Computed values

crystal	symmetry	system	method	remark	result
Pb3GeTeSe3	Cm	-	PET-MAD-S 1.6 (machine-learned potential)	-	highest Gamma-point phonon wavenumber of the calculated cell 178.1 cm⁻¹; mixing energy relative to Ge$_4$TeSe$_3$ and Pb$_4$TeSe$_3$ in the R3m structure -1.028 meV/atom
In3AlN4	Pm	-	PBEsol	-	highest Gamma-point phonon wavenumber of the calculated cell 661.6 cm⁻¹
ordered InSb$_{0.75}$As$_{0.25}$	P$\bar{4}$3m, cubic	-	PBE+D3(BJ)	doubtful	highest Gamma-point phonon wavenumber of the calculated cell 188.7 cm⁻¹
gallium antimonide (GaSb)	-	-	MACE-MPA-0+D3(BJ) (machine-learned potential)	-	highest Gamma-point phonon wavenumber of the calculated cell 209.6 cm⁻¹
aluminum nitride (AlN)	-	-	PBE	-	highest Gamma-point phonon wavenumber of the calculated cell 715.0 cm⁻¹
TiSnSiO6	P1	-	PBEsol	-	highest Gamma-point phonon wavenumber of the calculated cell 973.5 cm⁻¹
sphalerite-type CdSe	-	-	BLYP	-	highest Gamma-point phonon wavenumber of the calculated cell 173.9 cm⁻¹
Hf$_3$AsPS$_3$	P$\bar{6}$, hexagonal	-	PET-OMAD-S (machine-learned potential)	-	highest Gamma-point phonon wavenumber of the calculated cell 401.8 cm⁻¹
tungsten sulfide (WS$_2$)	-	sheet	PET-OMat-S (machine-learned potential)	-	highest Gamma-point phonon wavenumber of the calculated cell 425.5 cm⁻¹
ordered Mg$_{0.5}$Zn$_{0.5}$O	P$\bar{4}$m2, tetragonal	-	LDA	doubtful	highest Gamma-point phonon wavenumber of the calculated cell 558.4 cm⁻¹
ordered In$_{0.375}$Ga$_{0.625}$Te$_{0.25}$Se$_{0.25}$S$_{0.5}$	P3m1, trigonal	-	PBE+D3(BJ)	-	highest Gamma-point phonon wavenumber of the calculated cell 301.4 cm⁻¹
diamond-cubic Ge	Fd-3m	-	SevenNet-l3i5 (machine-learned potential)	-	highest Gamma-point phonon wavenumber of the calculated cell 224.5 cm⁻¹